Calculated properties

[HSE06] Rb2KOCl (110) (Cmcm), d_slab = 3.9 Å: mean NN distance = 2.648 Å, distance between the top and bottom atomic planes of the slab = 2.364 Å, minimum distance between any two atoms = 2.486 Å
[r2SCAN] CdHg4Te5 (010) (Imm2), d_slab = 11.5 Å: E_vac − E_CBM = 4.23 eV
[r2SCAN+D4] InGaS2 (P63mc), sheet, 3 layers (remark: doubtful): E_vac − E_CBM = 5.14 eV
[PBEsol] NbSn2S6, neutral S-on-Sn antisite in a sheet, 27-atom cell: N(E) within ~0.4 eV of E_F = 0.286 states/eV per atom
[r2SCAN+SOC] WTi3C4 (I4/mmm), rhenium at the tungsten position (ReW), 1 of 4 replaced (remark: doubtful: it includes the strain energy of another functional's geometry): substitution energy E_sub = 0.93 eV
[LDA] ZrSn2S5Se (Cm) (remark: doubtful): harmonic average of the effective mass of holes over crystal directions = 0.360 m_0
[HSE06] Hg2Mg4SSe5 (Cm): calculated density = 4.796 g/cm^3, mean NN distance = 2.549 Å, cell parameter a = 14.05 Å, unit-cell edge length b = 4.244 Å, lattice parameter c = 11.89 Å, conventional-cell β = 115.3 deg
[PBEsol] CoSn8 (10-10) (P-62m), d_slab = 6.9 Å: surface energy γ = 0.39 J m⁻²
[PBEsol] Pd8Si2S (110) (C2/m), d_slab = 3.8 Å: N(E) within ~0.2 eV of E_F = 0.446 states/eV per atom
[r2SCAN] Tl2WCl4Br2 (C2/m): N(E) within ~0.2 eV of E_F = 1.147 states/eV per atom
[HSE06] Sn4GeTe5 (C2/m): calculated maximum gap around the Fermi energy = 0.243 eV, calculated energy gap between occupied and unoccupied states = 0.243 eV
[r2SCAN+SOC] AgZn5Ga4 (R-3m) (remark: doubtful): N(E) within ~0.4 eV of E_F = 0.253 states/eV per atom
[GW (G₀W₀@r2SCAN)] In3Al4N7 (Imm2), P substituting for N (next to 3 Al and 1 In), 1 in 14: calculated maximum gap around the Fermi energy = 1.788 eV, calculated energy gap between occupied and unoccupied states = 1.788 eV
[vdW-DF-cx] Mg2Pd4AuBi (R-3m), neutral magnesium-on-bismuth antisite (MgBi), 32-site supercell, all Δμ = 0 relative to the elemental phases (remark: doubtful: it includes the strain energy of another functional's geometry): energy of formation = -0.96 eV
[LAK] Al5As4Sb (Cm): calculated maximum gap around the Fermi energy = 1.667 eV, calculated energy gap between occupied and unoccupied states = 1.667 eV
[HSE06] Ti5Si (10-10) (R32), d_slab = 4.3 Å: N(E) within ~0.2 eV of E_F = 0.716 states/eV per atom
[HSE06] InAlSeS (Pnma): effective mass of electrons = 0.24 m_0
[BLYP] MgCd5Te6 (Cm): calculated E_g (direct) = 0.956 eV
[PBEsol+DMFT] La3MnAlS7 (P63) (remark: not the ground state): long-time d-shell moment in the paramagnet (maximum over sites) = 4.699 Bohr magnetons, largest instantaneous d-shell magnetic moment = 4.731 Bohr magnetons
[PET-OMAD-S (machine-learned potential)] CsRbNa2Zn2S4 (C2): volume = 25.4 Å3/atom
[r2SCAN+D3(BJ)] ZrTi3Te12 (Cm): calculated density = 6.616 g/cm^3, mean NN distance = 2.821 Å, cell parameter a = 11.74 Å, unit-cell edge length b = 7.600 Å, lattice parameter c = 10.89 Å, conventional-cell β = 114.2 deg
[vdW-DF3-opt1] Y8IrZn2 (110) (C2/m), d_slab = 9.6 Å: WF = 3.23 eV
[r2SCAN] Nb2Rh3Zn (P4/mmm), neutral vacancy on the zinc sublattice (VZn), 24 atoms per supercell: N(E) within ~0.4 eV of E_F = 0.811 states/eV per atom
[r2SCAN] NbW4CrN6 (P-6m2) (remark: not the ground state): cell parameter a = 2.883 Å, lattice parameter c = 17.05 Å